Relaxed structures from a DFT study of Ni at the Σ13 (31-40)[0001] symmetric tilt grain boundary in hcp Ru

They can include metastable forms and reference structures, such as a clean host or a free molecule. Learned potentials proposed many of the starting structures, and made any amorphous part.

A periodic cell (1 Ni and 143 Ru atoms), relaxed in r2SCAN with the first 24 atoms held:
144
Lattice="8.5247 0 0 4.2623 9.7498 0 0 0 23.9904" pbc="T T T"
Ru 3.197 2.252 0.565
Ru 7.459 2.252 0.565
Ru 5.328 8.077 0.669
Ru 9.591 8.077 0.669
Ru 7.459 9.561 0.87
Ru 11.722 9.561 0.87
Ru 5.328 5.434 0.982
Ru 9.591 5.434 0.982
Ru 3.197 6.902 1.822
Ru 7.459 6.902 1.822
Ru 5.328 2.799 1.96
Ru 9.591 2.799 1.96
Ru 5.328 7.674 22.031
Ru 9.591 7.674 22.031
Ru 3.197 2.027 22.169
Ru 7.459 2.027 22.169
Ru 1.066 0.559 23.008
Ru 5.328 0.559 23.008
Ru 3.197 4.686 23.12
Ru 7.459 4.686 23.12
Ru 5.328 3.202 23.321
Ru 9.591 3.202 23.321
Ru 3.197 7.127 23.426
Ru 7.459 7.127 23.426
Ru 3.197 4.313 2.218
Ru 7.459 4.313 2.218
Ru 1.066 0.194 2.481
Ru 5.328 0.193 2.481
Ru 3.198 1.64 3.042
Ru 7.46 1.64 3.041
Ru 5.328 7.289 3.237
Ru 9.591 7.288 3.237
Ru 7.46 8.795 3.576
Ru 11.722 8.796 3.575
Ru 5.329 4.684 3.745
Ru 9.591 4.684 3.745
Ru 3.197 6.152 4.322
Ru 7.46 6.153 4.323
Ru 1.066 2.053 4.533
Ru 5.329 2.054 4.533
Ru 3.198 3.557 4.863
Ru 7.46 3.557 4.864
Ru 5.331 9.192 5.077
Ru 9.59 9.192 5.077
Ru 3.198 0.928 5.623
Ru 7.46 0.925 5.632
Ru 5.329 6.559 5.821
Ru 9.59 6.558 5.821
Ru 7.461 8.062 6.175
Ru 11.723 8.063 6.17
Ru 5.329 3.953 6.376
Ru 9.593 3.953 6.376
Ru 3.198 5.44 6.932
Ru 7.46 5.432 6.925
Ru 1.07 1.323 7.133
Ru 5.326 1.323 7.133
Ru 3.198 2.828 7.466
Ru 7.461 2.826 7.466
Ru 5.332 8.47 7.666
Ru 9.588 8.47 7.666
Ru 3.198 0.188 8.248
Ru 7.46 0.189 8.222
Ru 5.33 5.831 8.431
Ru 9.591 5.831 8.431
Ru 7.461 7.335 8.77
Ru 11.723 7.348 8.762
Ru 5.329 3.241 8.961
Ru 9.591 3.241 8.961
Ru 3.198 4.683 9.532
Ru 7.461 4.668 9.526
Ru 1.078 0.54 9.772
Ru 5.319 0.54 9.772
Ru 7.462 2.043 10.036
Ru 3.199 2.065 10.031
Ru 5.335 7.745 10.18
Ru 9.589 7.745 10.18
Ru 7.462 9.186 11.011
Ni 11.723 9.203 10.952
Ru 5.331 5.058 11.129
Ru 9.59 5.058 11.13
Ru 7.46 6.537 11.332
Ru 3.198 6.576 11.322
Ru 5.321 2.605 11.428
Ru 9.604 2.604 11.428
Ru 5.337 7.48 12.566
Ru 9.582 7.48 12.566
Ru 3.2 1.655 12.666
Ru 7.462 1.651 12.654
Ru 1.06 0.148 12.853
Ru 5.339 0.149 12.851
Ru 3.196 4.297 12.963
Ru 7.459 4.302 12.981
Ru 5.328 2.836 13.814
Ru 9.592 2.836 13.814
Ru 3.198 6.942 13.944
Ru 7.46 6.935 13.96
Ru 5.328 5.418 14.211
Ru 9.592 5.418 14.211
Ru 7.461 9.543 14.472
Ru 11.723 9.549 14.477
Ru 5.328 8.102 15.037
Ru 9.593 8.102 15.037
Ru 3.198 2.454 15.227
Ru 7.46 2.455 15.223
Ru 1.066 0.946 15.567
Ru 5.329 0.946 15.566
Ru 3.197 5.057 15.739
Ru 7.46 5.054 15.742
Ru 5.328 3.587 16.316
Ru 9.592 3.587 16.316
Ru 7.46 7.689 16.529
Ru 11.722 7.689 16.527
Ru 5.328 6.186 16.856
Ru 9.591 6.186 16.856
Ru 3.197 0.55 17.069
Ru 7.459 0.551 17.07
Ru 5.329 8.818 17.617
Ru 9.59 8.818 17.617
Ru 3.198 3.184 17.813
Ru 7.46 3.184 17.812
Ru 1.067 1.678 18.17
Ru 5.328 1.678 18.169
Ru 3.198 5.794 18.367
Ru 7.46 5.795 18.369
Ru 5.329 4.312 18.913
Ru 9.592 4.312 18.913
Ru 7.46 8.426 19.13
Ru 11.723 8.427 19.128
Ru 5.328 6.923 19.458
Ru 9.591 6.924 19.459
Ru 3.197 1.276 19.668
Ru 7.46 1.276 19.668
Ru 5.329 9.557 20.246
Ru 9.591 9.557 20.246
Ru 3.198 3.918 20.414
Ru 7.46 3.917 20.413
Ru 1.066 2.411 20.754
Ru 5.328 2.411 20.754
Ru 3.197 6.511 20.95
Ru 7.459 6.512 20.95
Ru 5.329 5.066 21.508
Ru 9.591 5.066 21.509
Ru 7.46 9.188 21.774
Ru 11.722 9.188 21.774

A slab (1 Ni and 144 Ru atoms, net moment 3.7 μB), relaxed in r2SCAN with the first 24 atoms held:
145
Lattice="8.5247 0 0 4.2623 9.7498 0 0 0 35.93" pbc="T T F"
Ru 5.33 7.684 16.009
Ru 9.592 7.684 16.009
Ru 3.198 2.045 16.14
Ru 7.461 2.045 16.14
Ru 1.067 0.569 16.972
Ru 5.33 0.569 16.972
Ru 3.198 4.705 17.089
Ru 7.461 4.705 17.089
Ru 5.33 3.214 17.297
Ru 9.592 3.214 17.297
Ru 3.198 7.139 17.406
Ru 7.461 7.139 17.406
Ru 3.198 2.265 18.526
Ru 7.461 2.265 18.526
Ru 5.33 8.091 18.634
Ru 9.592 8.091 18.634
Ru 7.461 9.581 18.842
Ru 11.723 9.581 18.842
Ru 5.33 5.447 18.957
Ru 9.592 5.447 18.957
Ru 3.198 6.922 19.791
Ru 7.461 6.922 19.791
Ru 5.33 2.812 19.922
Ru 9.592 2.812 19.922
Ru 5.328 7.522 6.499
Ru 9.591 7.522 6.499
Ru 3.197 1.688 6.699
Ru 7.46 1.688 6.699
Ru 1.067 0.05 7.06
Ru 5.329 0.05 7.06
Ru 3.198 4.258 7.247
Ru 7.46 4.258 7.247
Ru 5.329 2.834 7.649
Ru 9.591 2.834 7.649
Ru 3.196 6.953 7.862
Ru 7.459 6.953 7.862
Ru 5.329 5.445 8.272
Ru 9.592 5.445 8.272
Ru 7.46 9.542 8.494
Ru 11.722 9.542 8.494
Ru 5.329 8.072 8.981
Ru 9.591 8.072 8.981
Ru 3.198 2.462 9.141
Ru 7.46 2.462 9.141
Ru 1.067 0.969 9.569
Ru 5.329 0.969 9.569
Ru 3.198 5.079 9.763
Ru 7.461 5.079 9.763
Ru 5.329 3.585 10.224
Ru 9.591 3.585 10.224
Ru 7.46 7.688 10.482
Ru 11.723 7.689 10.482
Ru 5.329 6.185 10.864
Ru 9.592 6.185 10.864
Ru 3.198 0.563 11.078
Ru 7.46 0.563 11.078
Ru 5.329 8.827 11.578
Ru 9.591 8.827 11.578
Ru 3.198 3.193 11.771
Ru 7.46 3.193 11.772
Ru 1.067 1.683 12.152
Ru 5.329 1.683 12.152
Ru 3.198 5.81 12.367
Ru 7.46 5.81 12.367
Ru 5.329 4.322 12.872
Ru 9.591 4.322 12.872
Ru 7.46 8.441 13.09
Ru 11.722 8.441 13.09
Ru 5.329 6.936 13.441
Ru 9.591 6.936 13.441
Ru 3.198 1.294 13.648
Ru 7.46 1.294 13.648
Ru 5.329 9.572 14.221
Ru 9.592 9.572 14.221
Ru 3.198 3.932 14.377
Ru 7.46 3.932 14.377
Ru 1.067 2.425 14.729
Ru 5.33 2.425 14.729
Ru 3.198 6.527 14.93
Ru 7.46 6.527 14.931
Ru 5.329 5.077 15.479
Ru 9.592 5.077 15.479
Ru 7.46 9.199 15.753
Ru 11.723 9.199 15.753
Ru 3.198 4.326 20.178
Ru 7.46 4.326 20.18
Ru 1.067 0.205 20.453
Ru 5.329 0.205 20.453
Ru 3.198 1.656 21.002
Ru 7.46 1.657 21.003
Ru 5.33 7.303 21.201
Ru 9.592 7.303 21.201
Ru 7.46 8.81 21.555
Ru 11.722 8.811 21.555
Ru 5.329 4.698 21.71
Ru 9.592 4.698 21.71
Ru 3.198 6.17 22.275
Ru 7.46 6.17 22.281
Ru 1.066 2.066 22.492
Ru 5.33 2.066 22.492
Ru 3.198 3.567 22.845
Ru 7.46 3.568 22.844
Ru 5.328 9.201 23.059
Ru 9.591 9.201 23.059
Ru 3.198 0.94 23.565
Ru 7.46 0.939 23.565
Ru 5.33 6.561 23.774
Ru 9.591 6.561 23.774
Ru 7.46 8.069 24.154
Ru 11.722 8.069 24.156
Ru 5.327 3.952 24.362
Ru 9.592 3.952 24.362
Ru 3.198 5.444 24.846
Ru 7.46 5.439 24.852
Ru 1.068 1.315 25.071
Ru 5.328 1.315 25.071
Ru 3.198 2.814 25.462
Ru 7.46 2.818 25.462
Ru 5.329 8.454 25.7
Ru 9.59 8.454 25.699
Ru 3.198 0.198 26.157
Ru 7.46 0.198 26.166
Ru 5.335 5.841 26.366
Ru 9.585 5.842 26.367
Ru 7.46 7.334 26.792
Ru 11.722 7.335 26.78
Ru 5.324 3.208 26.974
Ru 9.595 3.208 26.974
Ru 3.198 4.698 27.413
Ru 7.459 4.675 27.419
Ru 1.065 0.582 27.656
Ru 5.331 0.582 27.657
Ru 3.196 2.062 28.099
Ru 7.459 2.066 28.054
Ru 5.318 7.72 28.28
Ru 9.601 7.72 28.28
Ru 7.46 9.136 28.672
Ru 11.722 9.142 28.689
Ru 5.339 4.995 28.892
Ru 9.58 4.995 28.892
Ru 3.199 6.539 29.247
Ru 7.46 6.56 29.23
Ru 5.326 2.566 29.454
Ru 9.591 2.567 29.454
Ni 3.197 4.019 29.775

A slab (1 Ni and 143 Ru atoms, net moment 3.8 μB), relaxed in r2SCAN with the first 24 atoms held:
144
Lattice="8.5247 0 0 4.2623 9.7498 0 0 0 35.93" pbc="T T F"
Ru 5.33 7.684 16.009
Ru 9.592 7.684 16.009
Ru 3.198 2.045 16.14
Ru 7.461 2.045 16.14
Ru 1.067 0.569 16.972
Ru 5.33 0.569 16.972
Ru 3.198 4.705 17.089
Ru 7.461 4.705 17.089
Ru 5.33 3.214 17.297
Ru 9.592 3.214 17.297
Ru 3.198 7.139 17.406
Ru 7.461 7.139 17.406
Ru 3.198 2.265 18.526
Ru 7.461 2.265 18.526
Ru 5.33 8.091 18.634
Ru 9.592 8.091 18.634
Ru 7.461 9.581 18.842
Ru 11.723 9.581 18.842
Ru 5.33 5.447 18.957
Ru 9.592 5.447 18.957
Ru 3.198 6.922 19.791
Ru 7.461 6.922 19.791
Ru 5.33 2.812 19.922
Ru 9.592 2.812 19.922
Ru 5.329 7.522 6.499
Ru 9.59 7.522 6.499
Ru 3.197 1.688 6.699
Ru 7.46 1.688 6.7
Ru 1.066 0.05 7.06
Ru 5.329 0.05 7.06
Ru 3.198 4.258 7.247
Ru 7.46 4.258 7.247
Ru 5.329 2.834 7.649
Ru 9.591 2.834 7.649
Ru 3.197 6.953 7.861
Ru 7.459 6.952 7.862
Ru 5.329 5.445 8.272
Ru 9.592 5.445 8.272
Ru 7.46 9.542 8.493
Ru 11.722 9.542 8.495
Ru 5.329 8.072 8.981
Ru 9.591 8.072 8.981
Ru 3.198 2.462 9.141
Ru 7.46 2.461 9.141
Ru 1.067 0.969 9.569
Ru 5.329 0.968 9.569
Ru 3.198 5.079 9.764
Ru 7.461 5.078 9.763
Ru 5.329 3.585 10.224
Ru 9.591 3.585 10.224
Ru 7.46 7.689 10.482
Ru 11.723 7.688 10.482
Ru 5.33 6.185 10.864
Ru 9.592 6.185 10.864
Ru 3.198 0.563 11.078
Ru 7.46 0.563 11.078
Ru 5.329 8.827 11.578
Ru 9.591 8.827 11.578
Ru 3.198 3.193 11.771
Ru 7.46 3.193 11.771
Ru 1.067 1.683 12.152
Ru 5.329 1.683 12.152
Ru 3.198 5.81 12.367
Ru 7.46 5.81 12.367
Ru 5.329 4.322 12.872
Ru 9.591 4.322 12.872
Ru 7.46 8.441 13.09
Ru 11.722 8.441 13.09
Ru 5.329 6.936 13.441
Ru 9.592 6.936 13.441
Ru 3.198 1.294 13.648
Ru 7.46 1.294 13.648
Ru 5.329 9.572 14.221
Ru 9.591 9.572 14.221
Ru 3.198 3.932 14.377
Ru 7.46 3.932 14.377
Ru 1.067 2.425 14.729
Ru 5.33 2.425 14.729
Ru 3.198 6.528 14.931
Ru 7.46 6.527 14.93
Ru 5.329 5.077 15.479
Ru 9.592 5.077 15.479
Ru 7.46 9.199 15.752
Ru 11.723 9.199 15.752
Ru 3.198 4.326 20.179
Ru 7.461 4.326 20.179
Ru 1.067 0.204 20.452
Ru 5.329 0.205 20.453
Ru 3.198 1.655 21.001
Ru 7.46 1.655 21.001
Ru 5.33 7.301 21.202
Ru 9.592 7.3 21.202
Ru 7.46 8.809 21.555
Ru 11.722 8.809 21.554
Ru 5.329 4.698 21.709
Ru 9.591 4.699 21.709
Ru 3.197 6.168 22.282
Ru 7.461 6.168 22.282
Ru 1.067 2.063 22.491
Ru 5.329 2.062 22.49
Ru 3.196 3.567 22.842
Ru 7.462 3.567 22.842
Ru 5.328 9.197 23.057
Ru 9.591 9.195 23.061
Ru 3.197 0.935 23.561
Ru 7.461 0.935 23.561
Ru 5.329 6.56 23.777
Ru 9.591 6.557 23.776
Ru 7.458 8.066 24.158
Ru 11.724 8.066 24.158
Ru 9.591 3.943 24.37
Ru 5.329 3.952 24.355
Ru 3.197 5.436 24.852
Ru 7.46 5.436 24.852
Ru 1.067 1.31 25.071
Ru 5.329 1.31 25.064
Ru 3.199 2.814 25.457
Ru 7.459 2.814 25.456
Ru 5.328 8.464 25.707
Ru 9.591 8.455 25.703
Ru 3.202 0.202 26.163
Ru 7.456 0.202 26.163
Ru 5.329 5.839 26.361
Ru 9.591 5.835 26.377
Ru 7.458 7.332 26.789
Ru 11.724 7.332 26.789
Ru 5.329 3.206 26.951
Ru 9.59 3.204 26.952
Ru 3.198 4.671 27.427
Ru 7.458 4.671 27.428
Ru 1.066 0.574 27.661
Ru 5.329 0.563 27.658
Ru 3.218 2.068 28.052
Ru 7.435 2.068 28.053
Ru 5.328 7.716 28.276
Ru 9.591 7.689 28.287
Ru 7.464 9.142 28.67
Ru 11.718 9.142 28.671
Ru 5.329 4.932 28.883
Ru 9.591 4.981 28.873
Ru 3.217 6.571 29.236
Ru 7.44 6.57 29.235
Ni 9.588 2.596 29.338
Ru 5.327 2.635 29.433

A slab (1 Ni and 143 Ru atoms, net moment 1.6 μB), relaxed in r2SCAN with the first 24 atoms held:
144
Lattice="8.5247 0 0 4.2623 9.7498 0 0 0 35.93" pbc="T T F"
Ru 5.33 7.684 16.009
Ru 9.592 7.684 16.009
Ru 3.198 2.045 16.14
Ru 7.461 2.045 16.14
Ru 1.067 0.569 16.972
Ru 5.33 0.569 16.972
Ru 3.198 4.705 17.089
Ru 7.461 4.705 17.089
Ru 5.33 3.214 17.297
Ru 9.592 3.214 17.297
Ru 3.198 7.139 17.406
Ru 7.461 7.139 17.406
Ru 3.198 2.265 18.526
Ru 7.461 2.265 18.526
Ru 5.33 8.091 18.634
Ru 9.592 8.091 18.634
Ru 7.461 9.581 18.842
Ru 11.723 9.581 18.842
Ru 5.33 5.447 18.957
Ru 9.592 5.447 18.957
Ru 3.198 6.922 19.791
Ru 7.461 6.922 19.791
Ru 5.33 2.812 19.922
Ru 9.592 2.812 19.922
Ru 5.328 7.522 6.499
Ru 9.591 7.522 6.499
Ru 3.197 1.688 6.699
Ru 7.46 1.688 6.699
Ru 1.067 0.05 7.06
Ru 5.329 0.05 7.06
Ru 3.198 4.258 7.247
Ru 7.46 4.258 7.247
Ru 5.329 2.834 7.649
Ru 9.591 2.834 7.649
Ru 3.196 6.953 7.862
Ru 7.459 6.953 7.861
Ru 5.33 5.445 8.272
Ru 9.592 5.445 8.272
Ru 7.46 9.543 8.494
Ru 11.722 9.543 8.494
Ru 5.329 8.072 8.981
Ru 9.591 8.072 8.981
Ru 3.198 2.462 9.141
Ru 7.46 2.462 9.141
Ru 1.067 0.969 9.569
Ru 5.329 0.969 9.569
Ru 3.198 5.079 9.763
Ru 7.461 5.079 9.763
Ru 5.329 3.585 10.224
Ru 9.591 3.585 10.224
Ru 7.46 7.689 10.482
Ru 11.723 7.689 10.482
Ru 5.329 6.186 10.864
Ru 9.592 6.186 10.864
Ru 3.198 0.563 11.078
Ru 7.46 0.563 11.078
Ru 5.329 8.827 11.577
Ru 9.591 8.827 11.577
Ru 3.198 3.193 11.771
Ru 7.46 3.193 11.771
Ru 1.067 1.683 12.152
Ru 5.329 1.683 12.152
Ru 3.198 5.81 12.367
Ru 7.46 5.81 12.367
Ru 5.329 4.322 12.872
Ru 9.591 4.322 12.872
Ru 7.46 8.441 13.09
Ru 11.722 8.441 13.09
Ru 5.329 6.936 13.441
Ru 9.592 6.936 13.441
Ru 3.198 1.294 13.648
Ru 7.46 1.294 13.648
Ru 5.329 9.572 14.222
Ru 9.592 9.572 14.222
Ru 3.198 3.932 14.377
Ru 7.46 3.932 14.377
Ru 1.067 2.425 14.729
Ru 5.33 2.425 14.73
Ru 3.198 6.528 14.93
Ru 7.46 6.528 14.93
Ru 5.329 5.077 15.479
Ru 9.592 5.077 15.479
Ru 7.461 9.199 15.752
Ru 11.723 9.199 15.753
Ru 3.198 4.327 20.179
Ru 7.46 4.327 20.178
Ru 1.067 0.205 20.453
Ru 5.329 0.205 20.453
Ru 3.198 1.657 21.002
Ru 7.46 1.656 21.002
Ru 5.329 7.303 21.201
Ru 9.592 7.303 21.201
Ru 7.46 8.81 21.555
Ru 11.722 8.81 21.551
Ru 5.329 4.7 21.71
Ru 9.591 4.699 21.71
Ru 3.198 6.173 22.282
Ru 7.46 6.171 22.283
Ru 1.067 2.064 22.491
Ru 5.329 2.063 22.491
Ru 3.198 3.566 22.84
Ru 7.46 3.568 22.841
Ru 5.326 9.199 23.06
Ru 9.593 9.199 23.06
Ru 3.198 0.937 23.561
Ru 7.46 0.937 23.564
Ru 5.332 6.559 23.777
Ru 9.589 6.559 23.777
Ru 7.46 8.073 24.161
Ru 11.722 8.07 24.172
Ru 5.331 3.954 24.354
Ru 9.589 3.954 24.354
Ru 3.198 5.436 24.849
Ru 7.46 5.439 24.853
Ru 1.067 1.312 25.066
Ru 5.329 1.312 25.066
Ru 3.198 2.82 25.455
Ru 7.46 2.813 25.451
Ru 5.332 8.463 25.714
Ru 9.588 8.462 25.713
Ru 3.198 0.204 26.17
Ru 7.46 0.209 26.173
Ru 5.328 5.847 26.354
Ru 9.592 5.847 26.355
Ru 7.46 7.345 26.794
Ru 11.722 7.332 26.753
Ru 5.33 3.197 26.956
Ru 9.589 3.196 26.956
Ru 3.197 4.668 27.415
Ru 7.459 4.67 27.438
Ru 1.073 0.578 27.66
Ru 5.324 0.578 27.66
Ru 3.197 2.081 28.07
Ru 7.459 2.072 28.081
Ru 5.318 7.701 28.289
Ru 9.601 7.7 28.29
Ru 7.46 9.139 28.68
Ru 11.722 9.091 28.666
Ru 5.34 4.944 28.856
Ru 9.58 4.945 28.856
Ni 3.198 6.551 29.093
Ru 7.459 6.569 29.226
Ru 5.324 2.664 29.433
Ru 9.594 2.664 29.432
